First-principles data

Crystal & Symmetry & Theory & Remark & Bulk modulus [GPa] \\
\hline
N$_{2}$TiV$_{4}$Zr & Imma, orthorhombic & PET-OMat-S (machine-learned potential) & - & 192 \\
Mo2SeTe3 & P2/m & rVV10 & - & 42 \\
Mo$_{3}$Nb$_{4}$W$_{2}$ & P$\bar{3}$m1, trigonal & MACE-MPA-0 (machine-learned potential) & - & 272 \\
Al$_{4}$Mo$_{3}$Nb & I4mm, tetragonal & r2SCAN & - & 167 \\
ZrTi2Fe3 & P4/mmm & PBEsol & - & 195 \\
MgHg5SeTe5 & Cm & PBEsol & - & 42 \\
Ca$_{6}$S$_{5}$Se & C2/m, monoclinic & PBEsol & - & 60 \\
AlAsGa$_{3}$NP$_{2}$ & Pm, monoclinic & r2SCAN & - & 96 \\
Ru$_{4}$VZr$_{5}$ & P4/mmm, tetragonal & SevenNet-0 (machine-learned potential) & not the ground state & 170 \\
Al$_{4}$Cu$_{4}$S$_{4}$SeTe$_{3}$ & P1, triclinic & PET-MAD-S 1.6+D3(BJ) (machine-learned potential) & - & 70 \\
Pd$_{8}$W & I4/mmm, tetragonal & EAM (force field) & - & 167 \\
As$_{4}$BeMgSi$_{2}$ & I$\bar{4}$, tetragonal & r2SCAN & - & 74 \\